Within r²SCAN, Nb15CdN16 (Fmm2, no. 42) is found to have a volume of 11 Å³/atom.